First-principles data

Task: estimate the r2SCAN+rVV10 result for a Sb atom (in BrHOSb; bonded to O and Br, and to O of the surface) of the adsorbed product of the step O-SbBr2* + H2O → O-SbBr(OH)* + HBr (earlier: SbBr3 binds at O-H and loses Br as HBr) on SiO₂(101) (α-cristobalite, single SiOH: 4.9 nm⁻²) (areal coverage of 0.61 per square nanometer) (remark: the product may have lower forms).
Answer: length of the Sb–O bond 1.94 angstrom, length of the Sb–Br bond 2.55 angstrom, Sb–O bond length to the surface 1.93 angstrom and z − z(top heavy atom of the adsorbate-free surface) 1.5 angstrom